Simulation summary

| Crystal | Symmetry | Case | Functional | Remark | Magnetic moment per atom [μ_B/atom] |
|---|---|---|---|---|---|
| Ba2LaO6Ru | R-3 | uniaxially strained by +2% along [11-20] | HISS | not the ground state | 0.30 |
| AgCu2Ru | F-43m | - | LDA (VWN) | - | 0.30 |
| B2 CoTi | - | (110) in-plane biaxial strain of +2% | PBEsol | - | 0.39 |
| Co2AlSi | Fm-3m | +0.8% biaxial strain in the (110) plane | HSE06 | - | 0.36 |